{"formula": "(01-12)-oriented MnZrB2O6 surface", "sg": "R-3", "case": "outermost layer a half-occupied layer of O, subsurface a half-occupied layer of B2O2, a half-occupied layer of O and MnZr", "xc": "r2SCAN+U", "outward displacement of the outermost O atoms relative to the slab centre [angstrom]": -1.88}